transition-state theory on optB88-vdW//r²SCAN+rVV10 predicts that the reaction Hf(NMe2)4 → Hf(NMe2)3* + NMe2* (Hf(NMe2)4 = tetrakis(dimethylamido)hafnium) at a full inhibitor layer of butanethiol (bound by BuSH → C4H9S* + ½ H2; 5.3 per nm²), less one molecule per cell, on (2×1) oxygen-covered W(110) surface (½ ML in threefold sites) (A = 1.70 nm², P = 10 Pa) (remark: not checked against measurements; from a constrained structure, not a true saddle; the reference layer relaxed to a lower form; with estimated vibrations) has a decadic logarithm of the rate coefficient in s⁻¹ for reaction out of the adsorbed state at 250 °C of -22.7. transition-state theory on r²SCAN+rVV10 predicts that dicarbonyl(methylcyclopentadienyl)(nitrosyl)molybdenum adsorbed on a full inhibitor layer of bis(dimethylamino)dimethylsilane (bound by SiMe2(NMe2)2 + H* → SiC4H12N* + C2H7N; 2.1 per nm²), less one molecule per cell, on OH-terminated amorphous SiO$_{2}$ (4.1 OH nm⁻²) (supercell area of 1.45 nm²) (remark: not checked against measurements; one patch of a glass that a learned potential made; the reference layer relaxed to a lower form; the slab has a lower form; with estimated vibrations) has an Arrhenius parameter E$_{a}$ of molecular desorption at 250 °C of 0.66 eV, a log10(A$_{des}$ / s⁻¹) for molecular desorption at 250 °C of 17.9, a log10 k$_{des}$ (k$_{des}$ in s⁻¹) for desorption of the intact molecule at 150 °C of 10.0, a log10 k$_{des}$ (k$_{des}$ in s⁻¹) for desorption of the intact molecule at 250 °C of 11.5 and a log10 k$_{des}$ (k$_{des}$ in s⁻¹) for desorption of the intact molecule at 350 °C of 12.5. rev-vdW-DF2//r²SCAN+rVV10 gives the reaction [C6H6N]* + HfCpCl3 → Cl* + [C6H6N]Hf(C5H5)Cl2 (HfCpCl3 = trichloro(cyclopentadienyl)hafnium) at a full inhibitor layer of aniline (bound by aniline + OH* → C6H6N* + H2O; 4.2 per nm²), less one molecule per cell, on OH-terminated amorphous HfO$_{2}$ (6.7 OH nm⁻²) (supercell area of 1.19 nm²) (remark: not checked against measurements; from a constrained structure, not a true saddle; one patch of a glass that a learned potential made) a transition-state energy referenced to the reactants at infinite separation of 0.31 eV and a ΔE‡ (from the adsorbed state) of 0.94 eV. transition-state theory on rev-vdW-DF2//r²SCAN+rVV10 predicts that tricarbonyl(trimethylenemethane)ruthenium adsorbed on a full inhibitor layer of 1,3-diisopropylimidazol-2-ylidene (bound by IiPr → IiPr*; 1.3 per nm²) on bare Cu(111) (1.48 nm² cell, gas at 10 Pa) (remark: not checked against measurements; with estimated vibrations) has a lg θ$_{eq}$ for molecular adsorption at 250 °C, with no reactions considered of -10.6. transition-state theory on r²SCAN+rVV10 predicts that the reaction [C8H17S]* + RuO4 → [C8H17S]ORuO3* at a full inhibitor layer of 1-octanethiol (bound by OctSH → C8H17S* + ½ H2; 5.7 per nm²) on bare ruthenium(0001) (A = 1.57 nm², P = 10 Pa) (remark: not checked against measurements; from a constrained structure, not a true saddle; the adsorbed precursor is ionized, so this holds only at about one per cell; the top may be a constrained point on the way into the layer; with estimated vibrations) has a log10 of the first-order pre-exponential factor for reaction of the adsorbed species in s⁻¹ at 250 °C of 12.1 and a decadic logarithm of the rate coefficient in s⁻¹ for reaction out of the adsorbed state at 250 °C of 3.2. r²SCAN+rVV10 predicts that the reaction Ru(EtCp)(NC4H4) → C11H12NRu* + H* (by C-H scission, with the H going to the surface's N; Ru(EtCp)(NC4H4) = (ethylcyclopentadienyl)(pyrrolyl)ruthenium) on bare TiN(100) (1.16 nm² cell) (remark: this method missed its lab check on barriers; crowded by its periodic images) has a transition-state energy referenced to the reactants at infinite separation of -0.65 eV. ωB97M-V//r²SCAN+rVV10 predicts that the reaction Si2H6 → SiH2(SiH3)* + H* (with one of the surface's OH pulled off it and onto the Si, so that the unit has no bond to the surface) on OH-terminated amorphous Al$_{2}$O$_{3}$ (7.2 OH nm⁻²) (supercell area of 1.11 nm²) (remark: r2SCAN+rVV10 missed its lab check on barriers; a lower path may exist; includes a surface proton's move; one patch of a glass that a learned potential made; the saddle may be that of another motion; the slab has a lower form) has a ΔE‡ (from the adsorbed state) of 1.59 eV. optB88-vdW//r²SCAN+rVV10 predicts that the reaction Ge-H* + Ru(dmbd)(CO)3 → Ge-Ru(CO)3(dmbd·H)* (Ru(dmbd)(CO)3 = tricarbonyl(2,3-dimethylbutadiene)ruthenium) on Si0.5Ge0.5(100)-(2×1), with one H on each dimer atom (1.22 nm² cell) (remark: r2SCAN+rVV10 missed its lab check on barriers; one random arrangement of the alloy; the saddle may be that of another motion) has a ΔE‡ (from the adsorbed state) of 1.29 eV and a transition-state energy referenced to the reactants at infinite separation of 0.56 eV. transition-state theory on optB88-vdW//r²SCAN+rVV10 predicts that the reaction MoO2Cl2 → MoO2Cl* + Cl* on Mo(110), with half a layer of O in threefold hollows (2×1) (1.12 nm² cell, gas at 10 Pa) (remark: r2SCAN+rVV10 missed its lab check on sticking probabilities; a bond of the adsorbed molecule is much longer than in the gas; a lower path may exist; its electronic state is in doubt; other bonds change too; the path was followed in a higher electronic state; the product can fall back, so it assumes a further step that takes 1 s) has a log10(r$_{net}$ / s⁻¹) per site at 150 °C, competing reactions neglected of 0.0, a log10(r$_{net}$ / s⁻¹) per site at 250 °C, competing reactions neglected of 0.0, a log10(r$_{net}$ / s⁻¹) per site at 350 °C, competing reactions neglected of 0.0 and a log10(r$_{net}$ / s⁻¹) per site at 450 °C, competing reactions neglected of 0.0. transition-state theory on optB88-vdW//r²SCAN+rVV10 gives Co(CO)3(NO) adsorbed on bare cobalt(0001) (supercell area of 0.84 nm²) (remark: not checked against measurements) an Arrhenius parameter E$_{a}$ of molecular desorption at 250 °C of 2.50 eV, a log10 k$_{des}$ (k$_{des}$ in s⁻¹) for desorption of the intact molecule at 150 °C of -11.2, a log10 k$_{des}$ (k$_{des}$ in s⁻¹) for desorption of the intact molecule at 250 °C of -5.5, a log10 k$_{des}$ (k$_{des}$ in s⁻¹) for desorption of the intact molecule at 350 °C of -1.6 and a log10 k$_{des}$ (k$_{des}$ in s⁻¹) for desorption of the intact molecule at 450 °C of 1.1. transition-state theory on rev-vdW-DF2//r²SCAN+rVV10 predicts that H2 adsorbed on AlN(0001), with NH2 on three in four of the top Al atoms and NH3 on the rest, carrying the product of Mo(cht)(CO)3 → Mo(cht)(CO)2* + CO (supercell area of 1.00 nm²) (remark: not checked against measurements; the polar slab has an unscreened field) has a log10 k$_{des}$ (k$_{des}$ in s⁻¹) for desorption of the intact molecule at 150 °C of 12.3, a log10 k$_{des}$ (k$_{des}$ in s⁻¹) for desorption of the intact molecule at 250 °C of 12.4, a log10 k$_{des}$ (k$_{des}$ in s⁻¹) for desorption of the intact molecule at 350 °C of 12.3 and a log10 k$_{des}$ (k$_{des}$ in s⁻¹) for desorption of the intact molecule at 450 °C of 12.3. transition-state theory on HSE06-D3(BJ)//r²SCAN+rVV10 predicts that the reaction Ru(tmm)(CO)3 → C7H5O3Ru* + H* (by C-H scission, and then H2O leaves to the gas; Ru(tmm)(CO)3 = tricarbonyl(trimethylenemethane)ruthenium) at a full inhibitor layer of butylphosphonic acid (bound by BuPO3H2 → PC4H10O3* + H*; 2.8 per nm²) on native cobalt oxide, modelled as wurtzite CoO(0001) with 5.7 bridging OH/nm² (A = 1.40 nm², P = 10 Pa) (remark: not checked against measurements; from a constrained structure, not a true saddle; the highest top is that of the by-product's leaving; with estimated vibrations) has a log10(r$_{net}$ / s⁻¹) per site at 150 °C, competing reactions neglected of -36.1, a log10(r$_{net}$ / s⁻¹) per site at 250 °C, competing reactions neglected of -29.3 and a log10(r$_{net}$ / s⁻¹) per site at 350 °C, competing reactions neglected of -24.7. r²SCAN+rVV10 predicts that the reaction O-H* + RuCp2 → O-Ru(C5H5)* + CpH (RuCp2 = bis(cyclopentadienyl)ruthenium) on hydroxylated rutile SnO$_{2}$(110) surface, terminal OH density 4.7 nm⁻² and bridging OH density 4.7 nm⁻² (supercell area of 1.29 nm²) (remark: other bonds change too; sensitive to the slab's thickness) has a product-state length of the newly formed Ru–O bond of 2.12 Å. transition-state theory on optB88-vdW//r²SCAN+rVV10 gives the reaction N-H* + HfCl4 → N-HfCl3* + HCl at a full inhibitor layer of (3-aminopropyl)triethoxysilane (bound by APTES → SiC9H22NO3* + H*; 1.7 per nm²), less one molecule per cell, on amorphous Si3N4 with 4.3 NH2 and 4.3 NH per nm² (1.16 nm² cell, gas at 10 Pa) (remark: not checked against measurements; an unconfirmed saddle; its edge-sharing tetrahedra may be unusually reactive; one patch of a glass that a learned potential made; the separated products may be too high; the slab has a lower form; with estimated vibrations) a log10(r$_{net}$ / s⁻¹) per site at 150 °C, competing reactions neglected of 0.6, a log10(r$_{net}$ / s⁻¹) per site at 250 °C, competing reactions neglected of 3.6 and a log10(r$_{net}$ / s⁻¹) per site at 350 °C, competing reactions neglected of 4.1. transition-state theory on r²SCAN+rVV10 gives the reaction HfCl4 → HfCl3* + Cl* at a full inhibitor layer of butanethiol (bound by BuSH + OH* → C4H9S* + H2O; 5.8 per nm²), less one molecule per cell, on hexagonal-phase La$_{2}$O$_{3}$(0001) hydroxylated to 10.0 OH groups/nm² (A = 1.20 nm², P = 10 Pa) (remark: not checked against measurements; from a constrained structure, not a true saddle; other bonds change too; the inhibitors move aside, over an unknown barrier; the product can fall back, so it assumes a further step that takes 1 s; the slab has a lower form; the surface has many forms, and lower ones may exist; the top may be a constrained point on the way into the layer; with estimated vibrations) a log10(r$_{net}$ / s⁻¹) per site at 150 °C, competing reactions neglected of -1.1, a log10(r$_{net}$ / s⁻¹) per site at 250 °C, competing reactions neglected of -1.5 and a log10(r$_{net}$ / s⁻¹) per site at 350 °C, competing reactions neglected of -3.0.